With LDA, we obtain for the Mg₅Pt₃ (101) surface (space group I4/mcm, No. 140) (4.7 Å thin film) (remark: doubtful: it includes the strain energy of another functional's geometry) a surface energy per unit area of 1.4 J m⁻².

Calculations on the RbK₂H₂F (110) surface (space group I4/mmm, No. 139) (11.2 Å thin film) with MS0 (remark: doubtful: it includes the strain energy of another functional's geometry) yield a surface energy per unit area of 0.2 J m⁻².

With r2SCAN+rVV10, we obtain for a (10-10)-oriented surface of kotulskite (PdTe) (7.2 Å thin film) (remark: doubtful: it includes the strain energy of another functional's geometry) a surface energy per unit area of 0.6 J m⁻².

With GGA-PBEsol, we obtain for the ordered In₀.₈Ga₀.₂Te₀.₆Se₀.₄ (11-20) surface (space group R-3m, No. 166) (4.2 Å thin film) a surface energy per unit area of 0.2 J m⁻².

Calculations on the LiCNS (010) surface (space group Pnma, No. 62) (7.3 Å thin film) with r²SCAN yield a surface energy per unit area of 0.1 J m⁻².

Calculations on the PtAg₂Cu₄ (11-20) surface (space group R3m, No. 160) (5.4 Å thin film) with MACE-MPA-0 (machine-learned potential) yield a surface energy per unit area of 1.2 J m⁻².

With SevenNet-l3i5 (machine-learned potential), we obtain for the (11-20) surface of BaScIrO6 (space group P312) (10.6 Å film) a surface energy per unit area of 0.6 J m⁻².

With LDA, we obtain for the Rb₂HOCl (010) surface (space group P2₁/m, No. 11) (4.4 Å thin film) (remark: doubtful: it includes the strain energy of another functional's geometry) a surface energy per unit area of 0.3 J m⁻².

Calculations on the Zr₂N₂O (100) surface (space group I4/mmm, No. 139) (8.0 Å thin film) with r2SCAN+rVV10 yield a surface energy per unit area of 1.2 J m⁻².

With r2SCAN+rVV10, we obtain for the (110) surface of RbAgC2 (space group P4/mmm) (12.6 Å film) a surface energy per unit area of 0.2 J m⁻².

With GGA-PBEsol, we obtain for the AgAsS (001) surface (space group Pnma, No. 62) (11.8 Å thin film) a surface energy per unit area of 0.8 J m⁻².

With r²SCAN, we obtain for the (110) surface of Rh2NiAl (space group Fm-3m) (10.4 Å film) a surface energy per unit area of 2.1 J m⁻².